formula & space group & case & method & remark & result \\
\hline
Nb$_3$CrAl$_2$C$_2$ & P3m1 & - & PBEsol+DMFT & - & largest paramagnetic-state d-shell local moment at long times 0.320 μB; largest instantaneous d-electron local moment 1.972 μB; QP mass enhancement 1.184 \\
Fe$_5$Co$_2$Pt$_2$Ni & P4mm & - & PBEsol+DMFT & - & largest paramagnetic-state d-shell local moment at long times 2.738 μB; largest instantaneous d-electron local moment 2.913 μB \\
CrTi$_3$TaC$_5$ & R3m & - & PBEsol+DMFT & - & largest paramagnetic-state d-shell local moment at long times 1.377 μB; largest instantaneous d-electron local moment 2.271 μB \\
SrPbCuO$_2$F$_2$ & Cmcm & - & PBEsol+DMFT & - & largest paramagnetic-state d-shell local moment at long times 0.762 μB; largest instantaneous d-electron local moment 0.909 μB \\
HfV$_6$P$_4$ & P-6m2 & neutral hafnium antisite on the vanadium site (4-fold site), 33 atoms per supercell & PBEsol+DMFT & - & largest paramagnetic-state d-shell local moment at long times 0.341 μB; largest instantaneous d-electron local moment 1.862 μB \\
Ti$_7$Co$_6$ & R-3m & - & PBEsol+DMFT & - & largest paramagnetic-state d-shell local moment at long times 0.171 μB; largest instantaneous d-electron local moment 1.655 μB; QP mass enhancement 1.266 \\
Ir$_5$CoAl$_4$ & P4/mmm & - & PBEsol+DMFT & - & largest paramagnetic-state d-shell local moment at long times 1.824 μB; largest instantaneous d-electron local moment 2.012 μB \\
Co2P2O7 & P21/c & - & PBEsol+DMFT & not the ground state & largest paramagnetic-state d-shell local moment at long times 2.914 μB; largest instantaneous d-electron local moment 2.929 μB \\
IrCo$_3$Si$_2$ & Pmc2$_1$ & neutral silicon antisite on the cobalt site (next to 4 Co, 4 Ir and 5 Si), 24 atoms per supercell & PBEsol+DMFT & - & largest paramagnetic-state d-shell local moment at long times 0.582 μB; largest instantaneous d-electron local moment 1.475 μB \\
Mn3Si & Fm-3m & Ir substituting for Mn (next to 8 Mn), 16.7% Ir & PBEsol+DMFT & - & largest paramagnetic-state d-shell local moment at long times 1.403 μB; largest instantaneous d-electron local moment 2.351 μB \\
CoMoP$_2$ & P6$_3$/mmc & - & PBEsol+DMFT & - & largest paramagnetic-state d-shell local moment at long times 0.090 μB; largest instantaneous d-electron local moment 1.725 μB; QP mass enhancement 1.167 \\
Hf$_2$TaNbGe$_2$ & Immm & (001)-oriented surface, 7.3 Å thick & PBEsol+DMFT & - & largest paramagnetic-state d-shell local moment at long times 0.037 μB; largest instantaneous d-electron local moment 1.672 μB; QP mass enhancement 1.013 \\
MgPtNiAl & F-43m & (110)-oriented surface, 4.3 Å thick & PBEsol+DMFT & - & largest paramagnetic-state d-shell local moment at long times 0.061 μB; largest instantaneous d-electron local moment 0.925 μB; QP mass enhancement 1.194 \\
Pd$_2$Co$_2$Ni$_2$Si$_3$ & Amm2 & - & PBEsol+DMFT & - & largest paramagnetic-state d-shell local moment at long times 0.346 μB; largest instantaneous d-electron local moment 1.406 μB; QP mass enhancement 1.398 \\
Sc$_3$Zn$_2$In & P4/mmm & substitutional titanium on the scandium site (8-fold site), substitution level 1/12 & PBEsol+DMFT & - & largest paramagnetic-state d-shell local moment at long times 0.553 μB; largest instantaneous d-electron local moment 1.825 μB \\
Co$_5$RuGe$_2$Si & Amm2 & - & PBEsol+DMFT & - & largest paramagnetic-state d-shell local moment at long times 0.726 μB; largest instantaneous d-electron local moment 1.549 μB; QP mass enhancement 1.995 \\